Simulation summary

DFT-PBE predicts that the (100) surface of lithium nickel phosphide LiNiP [P4/nmm, No. 129] (t$_{film}$ = 3.7 Å) has a surface formation energy of 0.84 J/m².